Task: estimate the DFT-r2SCAN result for CaHf(AsO4)2 (I-4m2, No. 119).
Answer: rms displacement along one axis at 298 K (Ca) 0.069 Å, rms displacement along one axis at 298 K (Hf) 0.062 Å, rms displacement along one axis at 298 K (As) 0.061 Å and rms displacement along one axis at 298 K (O) 0.089 Å

Task: estimate the DFT-r2SCAN result for Ag2W2O7 (silver ditungstate) (P-1, No. 2).
Answer: rms displacement along one axis at 298 K (Ag) 0.131 Å, rms displacement along one axis at 298 K (W) 0.085 Å and rms displacement along one axis at 298 K (O) 0.113 Å

Task: estimate the DFT-r2SCAN result for monoclinic calcium gallate.
Answer: rms displacement along one axis at 298 K (Ca) 0.097 Å, rms displacement along one axis at 298 K (Ga) 0.078 Å and rms displacement along one axis at 298 K (O) 0.101 Å

Task: estimate the r²SCAN+U result for MgCo2V2O8 (C2/m, No. 12).
Answer: rms displacement along one axis at 298 K (Mg) 0.079 Å, rms displacement along one axis at 298 K (Co) 0.076 Å, rms displacement along one axis at 298 K (V) 0.063 Å and rms displacement along one axis at 298 K (O) 0.080 Å

Task: estimate the DFT-r2SCAN result for CsAsF6 (cesium hexafluoroarsenate) (R-3, No. 148).
Answer: rms displacement along one axis at 298 K (Cs) 0.183 Å, rms displacement along one axis at 298 K (As) 0.165 Å and rms displacement along one axis at 298 K (F) 0.216 Å

Q: What does r²SCAN+rVV10 give for 4H-PbI2 (P63mc)?
A: The rms displacement along one axis at 298 K (Pb) is 0.174 Å and the rms displacement along one axis at 298 K (I) is 0.175 Å.

Task: estimate the r²SCAN+rVV10 result for ZrSnS3 (Pnma).
Answer: rms displacement along one axis at 298 K (Zr) 0.102 Å, rms displacement along one axis at 298 K (Sn) 0.138 Å and rms displacement along one axis at 298 K (S) 0.106 Å

Q: What does DFT-r2SCAN give for Na2Sb2(C2O4)F6 (C2/c, No. 15)?
A: The rms displacement along one axis at 298 K (Na) is 0.142 Å, the rms displacement along one axis at 298 K (Sb) is 0.119 Å, the rms displacement along one axis at 298 K (C) is 0.134 Å, the rms displacement along one axis at 298 K (O) is 0.160 Å and the rms displacement along one axis at 298 K (F) is 0.164 Å.

Task: estimate the r²SCAN+rVV10 result for Bi2Se2S (R3m, No. 160).
Answer: rms displacement along one axis at 298 K (Bi) 0.114 Å, rms displacement along one axis at 298 K (Se) 0.106 Å and rms displacement along one axis at 298 K (S) 0.111 Å

Task: estimate the DFT-r2SCAN result for TlHP2O7 (P2_1/c, No. 14).
Answer: rms displacement along one axis at 298 K (Tl) 0.092 Å, rms displacement along one axis at 298 K (H) 0.214 Å, rms displacement along one axis at 298 K (P) 0.098 Å and rms displacement along one axis at 298 K (O) 0.139 Å

Task: estimate the DFT-r2SCAN result for Na2PtH6 (Fm-3m, No. 225).
Answer: rms displacement along one axis at 298 K (Na) 0.143 Å, rms displacement along one axis at 298 K (Pt) 0.105 Å and rms displacement along one axis at 298 K (H) 0.188 Å

Task: estimate the DFT-r2SCAN result for HgBeSe2 (Pna2_1, No. 33).
Answer: rms displacement along one axis at 298 K (Hg) 0.143 Å, rms displacement along one axis at 298 K (Be) 0.108 Å and rms displacement along one axis at 298 K (Se) 0.100 Å

Q: What does r²SCAN+rVV10 give for RbCu3Se2 (P-3m1)?
A: The rms displacement along one axis at 298 K (Rb) is 0.174 Å, the rms displacement along one axis at 298 K (Cu) is 0.162 Å and the rms displacement along one axis at 298 K (Se) is 0.157 Å.

Q: What does DFT-r2SCAN give for L12 NbRu3?
A: The rms displacement along one axis at 298 K (Nb) is 0.069 Å and the rms displacement along one axis at 298 K (Ru) is 0.062 Å.

Q: What does r²SCAN+rVV10 give for CaYCuTe3 (P21/m)?
A: The rms displacement along one axis at 298 K (Ca) is 0.121 Å, the rms displacement along one axis at 298 K (Y) is 0.104 Å, the rms displacement along one axis at 298 K (Cu) is 0.148 Å and the rms displacement along one axis at 298 K (Te) is 0.108 Å.

Q: What does r²SCAN+rVV10 give for K2AgAuTe2 (P-6m2, No. 187)?
A: The rms displacement along one axis at 298 K (K) is 0.145 Å, the rms displacement along one axis at 298 K (Ag) is 0.144 Å, the rms displacement along one axis at 298 K (Au) is 0.135 Å and the rms displacement along one axis at 298 K (Te) is 0.128 Å.